DFT results

formula, space group, case, method, remark, result
epsilon-FeSi-type nickel monosilicide, -, "(0 0 1) face, 6.7 Å film", DFT-LDA, doubtful: it includes the strain energy of another functional's geometry, surface formation energy 1.21 J m⁻²
Ge1 Si1, P3m1, "neutral V_{Ge} center, 36-atom cell, Si-rich", PET-OMat-S (machine-learned potential), -, formation energy 3.54 eV